First-principles data

| formula | symmetry | case | method | remark | result |
|---|---|---|---|---|---|
| clean Si(001)-2x1 | - | reaction GeH4(g) → GeH3* + H* (dissociative adsorption) at the two atoms of one dimer (bare Si and bare Si), slab model with a 2.36 nm² lateral cell | r2SCAN+rVV10 | not checked against measurements | E_ads before reaction (negative = bound) -0.45 eV; energy of reaction, from isolated reactants to product -2.36 eV |
| amorphous indium gallium zinc oxide with an atomic ratio of In:Ga:Zn = 1:1:4 | - | In atom (with a share of the trapped electrons; neighbours O at 2.10, 2.11, 2.13 and 2.25 Å; nearest metal Zn at 2.63 Å; 2.04 Å from the defect) at an O vacancy holding one H (charge -1; as H on metal; the missing O was bonded to 1 In and 3 Zn; nearest metals Zn at 1.6 Å, Zn at 1.8 Å, In at 2.0 Å, Zn at 2.1 Å and Zn at 3.5 Å) | LAK on r2SCAN geometries | such values missed their lab check, which had only other elements; a learned potential made the glass; it may ionize in a larger cell; metals trap two of the electrons, and in HSE06 such forms are almost never as stable as charge +1 | ¹¹⁵In quadrupolar coupling constant C_Q -136 MHz; quadrupole asymmetry parameter η 0.75 |
| Hf0.5Zr0.5O2:Mg (Pca2₁, 6.25% cation-site substitution, 3.12% of O sites vacant for charge balance) | - | (001) film, +2% biaxial strain, one Hf15Zr15Mg2O62 SQS | HSE06 on r2SCAN+rVV10 geometries | not checked against measurements | computed band gap (counting any defect levels) 5.3 eV |
| free pair of neutral neon and sulfur atoms | - | ΔE = E_pair − ΣE_atom, lowest electronic state identified | scalar-relativistic ωB97M-V | not checked against measurements | V(r = 0.35 Å) 1056.4 eV; V(r = 0.4 Å) 768.5 eV; V(r = 0.45 Å) 581.8 eV; V(r = 0.5 Å) 453.1 eV; V(r = 0.6 Å) 264.1 eV; V(r = 0.7 Å) 149.9 eV |
| free-standing ZrO2 slab (parent phase: tetragonal P42/nmc, orientation: (101), cation layers: 5) | - | planes indexed using lattice constants 3.6, 3.6, 5.2 Å, after adsorption of 4 HF on each face of the 45 Å² cell | r2SCAN+rVV10 | not checked against measurements; sensitive to the arrangement of H; the k-mesh can miss a band edge | two-surface average ionization energy (IE) 7.47 eV; electron affinity referenced to the mean vacuum level of the two surfaces 2.69 eV; computed band gap (counting any surface states) 4.8 eV |
| a-SiO2 with one OH per six Si and one extra In atom | - | in the +2 charge state, mean over the most stable site of each cell | DFT-r2SCAN | this method missed its lab check; the glass is a bond-switching model | shortest interatomic distance from In 2.26 angstrom |
| Σ = 13, (431)[-111] symmetrical tilt boundary in f.c.c. Au | - | - | DFT-PBEsol | not checked against measurements; may depend on the cell's size | separation energy 1.91 J m-2 |
| Y2CuGe6 | Amm2 | r2SCAN structure, axes b < a < c | r2SCAN + Boltzmann transport with a constant relaxation time | this method missed its lab check on Hall coefficients for a constant mean free path | weak-field ordinary Hall coefficient at 295 K with the magnetic field along the a axis 2.88 ×10⁻¹⁰ m³/C; ordinary low-field Hall coefficient RH for B ∥ b at 295 K (negative for electrons) 8.89 ×10⁻¹⁰ m³/C; ordinary Hall resistivity per unit field ρH/B at 295 K for weak B along c (negative for electron-like conduction) 1.83 ×10⁻¹⁰ m³/C; ordinary RH at 295 K (low-field limit, directional average, negative if electron-like) 4.53 ×10⁻¹⁰ m³/C |